Computed values

With DFT (r2SCAN), we obtain for vacancy-compensated Sc-doped ZrO₂ in the antipolar Pbca structure, 6.25% Sc on cation sites, 1.56% V_O on O sites (epitaxially strained to the (111) plane of the polar phase at -2% biaxial strain, in its own lowest-energy orientation, single Zr₃₀Sc₂O₆₃ SQS) (remark: not checked against measurements) a computed band gap (counting any defect levels) of 3.83 eV.
With DFT (r2SCAN), we obtain for an O atom (neighbours Ga at 1.82 Å (which has 4 O), Zn at 1.95 Å (4 O), In at 2.08 Å (5 O)) in amorphous InGaZnO4 of low density (4.75 g/cm³) (defect-free, quenched sample 4) (remark: not checked against measurements; a learned potential made the glass) an initial-state O 1s core-level binding energy shift relative to the O average in the defect-free film of 0.11 eV.
Calculations on the dissociation of cyclo[CH₂CH₂CH₂CHCHCH]* into chd* and H* on the Rh(211) surface (chd: 1,3-cyclohexadiene) with RPBE//rev-vdW-DF2 (remark: not checked against measurements) yield a reaction energy with each species adsorbed separately of -0.14 eV.
With DFT-PBEsol, we obtain for Au on Ni's site in NiSi2 [Fm-3m] (remark: not checked against measurements) a trace of the relaxation volume tensor of 14.5 Å3, a formation energy sensitivity to equibiaxial tensile strain in the (001) plane, ∂E_form/∂ε of -83 meV/% and a strain coefficient of the formation energy for uniaxial stress along [100], tension positive of -24 meV/%.
With transition-state theory on optB88-vdW//r2SCAN+rVV10, we obtain for CF3C2H4SH adsorbed on Mo (110), bare (cell footprint 1.12 nm²) (remark: not checked against measurements) an Arrhenius E_des for intact molecular desorption at 250 °C of 1.61 eV, a log10 of the molecular desorption rate constant in s⁻¹ at 150 °C of -0.6, a log10 of the molecular desorption rate constant in s⁻¹ at 250 °C of 3.0, a log10 of the molecular desorption rate constant in s⁻¹ at 350 °C of 5.5 and a log10 of the molecular desorption rate constant in s⁻¹ at 450 °C of 7.3.
Calculations on an extra K atom in amorphous SrTiO3 (Fermi level at mid-gap) with DFT (r2SCAN) (remark: not checked against measurements; a learned potential made the glass) yield a thermodynamically stable charge state of 1 e.
With harmonic transition-state theory on r2SCAN+rVV10//rev-vdW-DF2, we obtain for the reaction Ni(acac)2* + H* → Ni(acac)* + Hacac* on Ni/Si-terminated NiSi(111) (Hacac: acetylacetone (enol), acac: acetylacetonate) (remark: the same calculation in rev-vdW-DF2 missed its lab check on barriers; an adsorbed state has a lower form, perhaps behind a barrier; only an estimate, as no saddle converged) a log10 of the forward rate constant in s⁻¹ at 200 °C, per site at unit coverages of 1.2, a log10 of the forward rate constant in s⁻¹ at 300 °C, per site at unit coverages of 3.1 and a log10 of the forward rate constant in s⁻¹ at 400 °C, per site at unit coverages of 4.4.
Calculations on gaseous W(NH3) (name: amminetungsten) with B2GP-PLYP-D3(BJ)//ωB97X-D3(BJ) (remark: not checked against measurements) yield an ionization energy without geometry relaxation of 5.99 eV, an IE_ad of 6.00 eV, an adiabatic EA with the anion optimized to a complex of weakly interacting fragments of 0.04 eV and an anion VDE (anion is a weakly bound complex of fragments) of 1.20 eV.
Calculations on the band of the antisymmetric Si-Cl stretch of Cl bonded to Si (one mode per cell) at the reacting site after the step SiH2Cl2(g) → SiHCl2* + H* (at the two atoms of one dimer (bare Si and bare Si)) on clean Si0.75Ge0.25(001)-2×1 (2.4 nm² cell) with r2SCAN+rVV10 (remark: not checked against measurements; this method's intensities are noisy on Si and Ge, and weak ones by twofold or more; the product may have lower forms) yield a surface-normal component of the infrared intensity per cell of 0.4 km/mol.
Calculations on the zirconium-vacancy pair (Zr_Hf–Va_O) in m-hafnium oxide (O site, CN = 4 (Hf), d_avg = 2.20 Å, M = 1 μB (q = -1), 0 μB (q = -2)) with r2SCAN + one-dimensional multiphonon theory with HSE06 coupling (remark: the spin is unsure; one charge would lose its carrier to a band; such values missed their lab check badly, and real capture can be far faster) yield an electron capture cross-section σn at room temperature via direct multiphonon emission, defect charge q = -1 before capture of 2.3e-20 cm².
With LAK on r2SCAN geometries, we obtain for a Ga atom (bonded to 5 O; 2.34 Å from the defect) at an O vacancy holding two H (charge +2; as one H on metal and a hydroxyl; the missing O was bonded to 1 In and 3 Zn; nearest metals In at 2.0 Å, Zn at 2.1 Å, Zn at 2.3 Å, Zn at 2.8 Å and Zn at 3.1 Å) in a-InGaZnO (In:Ga:Zn = 3:1:1) (remark: such values missed their lab check; a learned potential made the glass) a quadrupole interaction constant C_Q of the ⁷¹Ga nucleus of 13.4 MHz.
Calculations on a selenium substitutional on nitrogen in h-boron nitride [P6₃/mmc, #194] with DD-RSH-CAM yield a shortest Se–B bond length, q = +1 of 1.91 Å, a Se off-site displacement, q = +1 of 0.95 Å, a shortest Se–B bond length, q = 0 of 1.94 Å, a Se off-site displacement, q = 0 of 1.10 Å, a shortest Se–B bond length, q = -1 of 1.99 Å and a Se off-site displacement, q = -1 of 1.26 Å.